With r2SCAN+rVV10, we obtain for the reaction [C5H4N]* + Ru(PhEt)(Et-chd) → [C5H4N]Ru(PhEt)* + Et-chd (Ru(PhEt)(Et-chd) = (1-ethyl-1,4-cyclohexadiene)(ethylbenzene)ruthenium) at a full inhibitor layer of pyridine (bound by pyridine → C5H4N* + ½ H2; 4.5 per nm²) on bare (100) face of TiN (1.78 nm² supercell) (remark: not checked against measurements; from a constrained structure, not a true saddle; its electronic state is in doubt) an activation energy from the adsorbed state of 6.19 eV.

Calculations on the etch step (*N)2(*NH)SiCl + HF(g) → (*N)2(*NH)SiF + HCl(g) (HF replacing Cl) on β-Si3N4(0001) with 6.0 NH2 and 6.0 NH per nm² (1.50 nm² cell) with r2SCAN+rVV10 (remark: this method missed its lab check on barriers) yield an activation barrier relative to the adsorbed reactants of 1.45 eV, a relative TS energy (separated reactants = 0) of 0.92 eV and a reverse activation energy relative to the adsorbed products of 1.89 eV.

With RPBE//r2SCAN+rVV10, we obtain for the etch step (*Si)SiF3 + HCl(g) → *SiH + SiClF3(g) (HCl breaking the last Si-Si back bond; once the site has reacted with 2 HF) on Si(100)(2×1)-H, one H atop each dimer atom (1.18 nm² surface cell) (remark: r2SCAN+rVV10 missed its lab check on barriers; a lower path may exist; other bonds change too) an activation barrier relative to the adsorbed state of 2.09 eV, a transition-state energy vs. reactants at infinite separation of 2.12 eV and a reverse activation energy from the adsorbed products of 2.34 eV.

Calculations on the reaction O-H* + Hf(OtBu)4 → O-Hf(OtBu)3* + tBuOH (Hf(OtBu)4 = tetrakis(tert-butoxo)hafnium) at a full inhibitor layer of butylphosphonic acid (bound by BuPO3H2 + OH* → PC4H10O3* + H2O; 3.4 per nm²) on amorphous SiO2 with 4.1 OH per nm² (1.45 nm² cell) with r2SCAN+rVV10 (remark: not checked against measurements; crowded by its periodic images; from a constrained structure, not a true saddle; one patch of a glass that a learned potential made; other bonds change too; the slab has a lower form) yield an activation energy from the adsorbed state of 6.87 eV.

Calculations on the etch step *AlF + *NH + HCl(g) → *AlF-Cl + *NH-H (HCl splitting its H-Cl bond over AlF and NH) on AlN(10-10), with one F on each top Al and one H on each top N (0.93 nm² cell) with r2SCAN+rVV10 (remark: not checked against measurements) yield an activation barrier relative to the adsorbed reactants of 2.20 eV, a relative TS energy (separated reactants = 0) of 1.77 eV and a reverse barrier of 0.20 eV.

With RPBE//r2SCAN+rVV10, we obtain for the etch step H2O2(g) → H2O (near the surface, with no covalent bond to it) + O (on the site's own Si and its neighbour Ge), with the surface's Si-Ge (the named bond) parted (the first reaction of H2O2 near the Si-Ge dimer bond of (*Ge)(*GeH)(*Si)SiH) on Si0.5Ge0.5(100) (2×1) reconstruction with one H on each atom of the dimers (site with one Si atom initially bonded to one H (1.49 Å), one Si (2.36 Å) and two Ge (2.40, 2.45 Å), 1.22 nm² surface cell) (remark: r2SCAN+rVV10 missed its lab check on barriers; another bond may react more easily; one random arrangement of the alloy) an activation barrier relative to the adsorbed state of 0.68 eV, a transition-state energy vs. reactants at infinite separation of 0.78 eV, a reverse barrier of 4.73 eV and an overall energy barrier (largest energy rise from any state to any later state) of 0.78 eV.

Calculations on the reaction Si-C + H2 → Si-H + H-C of one molecule with one Si-C bond in SiBCN (amorphous, 8 at% H, model formula Si28B24N54C8H10) (bond with min. ETS among those tested) with r2SCAN+rVV10 (remark: barely checked against measurements; the glass is a bond-switching model; this glass's gap and easiest reactions may be those of defects; probably about 0.2 eV too low, to judge by coupled cluster on molecules; the attacked bond doesn't fully break) yield an energy barrier relative to the most stable pre-reaction complex at the bond of 0.95 eV.

Calculations on the reaction P(SiH3)3(g) + Cl* → P(SiH3)2* + SiH3Cl(g) (exchange with a surface group; the two bonds swap partners) at a surface Ge atom on Cl-terminated Ge(001)-(2×1) (2.56 nm² surface cell) with ωB97M-V//r2SCAN+rVV10 with a CCSD(T) cluster correction (remark: not checked against measurements) yield an activation barrier relative to the adsorbed state of 0.59 eV, a saddle-point energy relative to the separated reactants of 0.11 eV, a reverse activation energy from the adsorbed products of 0.97 eV and a ΔE‡_overall, largest rise from any state to a subsequent one, desorption step included of 0.59 eV.

Calculations on the reaction O-H* + HfCp(NMe2)3 → O-Hf(C5H5)(NMe2)2* + HNMe2 (first ligand exchange) on hydroxylated monoclinic ZrO2(001), with 7.5 bridging OH per nm² (1.07 nm² supercell) with HSE06-D3(BJ)//r2SCAN+rVV10 (remark: r2SCAN+rVV10 missed its lab check on barriers; crowded by its periodic images) yield an energy barrier relative to the adsorbed reactants of 0.31 eV, a relative energy of the TS (separated reactants = 0) of -1.27 eV and a reverse activation energy relative to the adsorbed products of 0.51 eV.

Calculations on the reaction Mo(NtBu)2(NMe2)2 → C12H29MoN4* + H* (by C-H scission; Mo(NtBu)2(NMe2)2 = bis(tert-butylimido)bis(dimethylamido)molybdenum) on Pt(111) (clean surface) (1.07 nm² supercell) with rev-vdW-DF2//r2SCAN+rVV10 (remark: r2SCAN+rVV10 missed its lab check on barriers; its electronic state is in doubt) yield an activation energy from the adsorbed state of 0.72 eV and an ETS − E(separated reactants) of -2.24 eV.

With rev-vdW-DF2//r2SCAN+rVV10, we obtain for the reaction O-H* + SiH4 → O-SiH3* + H2 on a-Al2O3 with a surface OH coverage of 7.2 per nm² (1.11 nm² supercell) (remark: r2SCAN+rVV10 missed its lab check on barriers; a higher saddle may lie on the way; an unconfirmed saddle; includes a surface proton's move; one patch of a glass that a learned potential made; other bonds change too; the slab has a lower form) an activation energy from the adsorbed state of 0.77 eV.

With rev-vdW-DF2//r2SCAN+rVV10, we obtain for the reaction Hf(OiPr)4 → Hf(OiPr)3* + OiPr* (Hf(OiPr)4 = tetraisopropoxohafnium) on Mo(110) (clean surface) (1.54 nm² supercell) (remark: r2SCAN+rVV10 missed its lab check on barriers) an activation energy from the adsorbed state of 0.46 eV and an ETS − E(separated reactants) of -2.70 eV.

With optB88-vdW//r2SCAN+rVV10, we obtain for the reaction HfCpCl3 → HfCl3* + C5H5* (HfCpCl3 = trichloro(cyclopentadienyl)hafnium) on Cu(111) (clean surface) (0.88 nm² supercell) (remark: r2SCAN+rVV10 missed its lab check on barriers) an activation energy from the adsorbed state of 0.91 eV and an ETS − E(separated reactants) of 0.18 eV.

Calculations on the reaction Si-O + H2O → Si-OH + H-O of one molecule with one Si-O bond in a-La2Si2O7 (one scissile bond of 1.62 Å chosen for a low-energy product, 4 O around the attacked Si, 1 Si and 2 La around the leaving O at 100° and 145° to the scissile bond) with PBE0-D3(BJ) on r2SCAN+rVV10 geometries (remark: barely checked against measurements; a learned potential made the glass; other bonds change too; probably about 0.2 eV too low, to judge by coupled cluster on molecules; the search is unsure in glasses with a metal; includes the molecule's move from another atom, where it may react more easily; a higher saddle may lie on the way) yield an energy barrier relative to the most stable pre-reaction complex at the bond of 1.09 eV.

Calculations on the ligand transfer F* + GaCl3 → Cl* + GaFCl2, which hands Cl to a top Ga atom (originally bonded to 3 F and 2 O) on fluorinated (010)-oriented beta-phase Ga2O3, fluorine areal density 11.6×10¹⁴ cm⁻² (1.37 nm² surface cell) with RPBE//r2SCAN+rVV10 (remark: r2SCAN+rVV10 missed its lab check on barriers; a higher saddle may lie on the way; a lower path may exist; the surface is metastable, as it has a lower form) yield an activation barrier relative to the adsorbed state of 0.81 eV, a transition-state energy vs. reactants at infinite separation of 0.34 eV and a reverse activation energy from the adsorbed products of 0.47 eV.

With RPBE//r2SCAN+rVV10, we obtain for the etch step *ReO2 + *O → ReO3(g) (the Re is an adatom, and takes O from the terrace) on Re(0001) with a terrace O density of 1.0 per nm² (1.05 nm² surface cell) (remark: not checked against measurements; a higher saddle may lie on the way) a ΔE‡ of 1.21 eV and a reverse activation energy from the adsorbed products of 0.71 eV.

With rev-vdW-DF2//r2SCAN+rVV10, we obtain for the etch step *WBr + *Br → WBr2(g) (the W is an adatom, and takes Br from the terrace) on W(110) with 3.5 Br per nm² on its terrace (1.13 nm² cell) (remark: not checked against measurements; a higher saddle may lie on the way; its electronic state is in doubt) a ΔE‡ of 0.37 eV.

With rev-vdW-DF2//r2SCAN+rVV10, we obtain for the reaction NH3(g) → NH2* + H* (dissociative adsorption; NH2 goes to the Ga atom and H to the N atom) at two bonded surface atoms (bare Ga and bare N) on clean GaN(11-20) (1.14 nm² cell) (remark: r2SCAN+rVV10 missed its lab check on barriers) an activation barrier relative to the adsorbed state of 1.36 eV, a saddle-point energy relative to the separated reactants of -0.26 eV and a reverse barrier of 0.95 eV.

Calculations on the reaction ethanedithiol → C2H5S2* + H* (by S-H scission; ethanedithiol = 1,2-ethanedithiol) on a-HfO2 with a surface OH coverage of 6.7 per nm² (1.19 nm² supercell) with HSE06-D3(BJ)//r2SCAN+rVV10 (remark: r2SCAN+rVV10 missed its lab check on barriers; one patch of a glass that a learned potential made) yield an activation energy from the adsorbed state of 0.36 eV and an ETS − E(separated reactants) of -1.01 eV.

With r2SCAN+rVV10, we obtain for the reaction Si-O + H2O → Si-OH + H-O of one molecule with one Si-O bond in a-Zn2SiO4 (bond with min. ETS among those tested) (remark: barely checked against measurements; a learned potential made the glass; probably about 0.2 eV too low, to judge by coupled cluster on molecules; the search is unsure in glasses with a metal; the molecule may have easier ways to react; includes the molecule's move from another atom, where it may react more easily) an energy barrier relative to the most stable pre-reaction complex at the bond of 0.78 eV.

Calculations on the reaction C5H5* + H* → CpH (ligand's removal by adsorbed hydrogen; following CpH → C5H5* + H*) on clean (0001) surface of Ru (1.01 nm² surface cell) with r2SCAN+rVV10 (remark: not checked against measurements) yield a forward reaction barrier, Ea,fwd of 0.89 eV, a reverse activation energy from the adsorbed products of 0.25 eV and a ΔE‡_overall, largest rise from any state to a subsequent one, desorption step included of 3.31 eV.

With HSE06-D3(BJ)//r2SCAN+rVV10, we obtain for the reaction SiCl4(g) → SiCl3* + Cl* (dissociative adsorption) at two neighbouring atoms of a step's edge (bare Si and bare Si) on stepped (000-1) surface of 4H-SiC (bilayer step height), all other surface sites capped by H (2.62 nm² surface cell) (remark: r2SCAN+rVV10 missed its lab check on barriers; a spin crossing wasn't calculated; its electronic state is in doubt) an activation barrier relative to the adsorbed state of 0.44 eV, a reverse barrier of 3.40 eV and an overall activation energy, largest rise from any state to a later one of 0.44 eV.

Calculations on the etch step *AlBr + *Br → AlBr2(g) (the Al is an adatom, and takes Br from the terrace) on Al(111) with a terrace Br density of 0.9 per nm² (1.10 nm² surface cell) with RPBE//r2SCAN+rVV10 (remark: not checked against measurements; the saddle may be that of another motion) yield a ΔE‡ of 0.06 eV and a reverse activation energy from the adsorbed products of 0.30 eV.

With RPBE//r2SCAN+rVV10, we obtain for the ligand transfer F* + SiCl(CH3)3 → Cl* + SiF(CH3)3, which hands Cl to the added Al atom (originally bonded to 5 F) on α-AlF3(01-12) with one added AlF3 unit (1.92 nm² cell) (remark: r2SCAN+rVV10 missed its lab check on barriers; the barrier may be largely the molecule's release from another site) an activation barrier relative to the adsorbed state of 1.22 eV, a transition-state energy vs. reactants at infinite separation of 1.26 eV, a reverse activation energy from the adsorbed products of 0.90 eV and a max_(i<j) (Ej − Ei) along the reaction path, including desorption of 1.26 eV.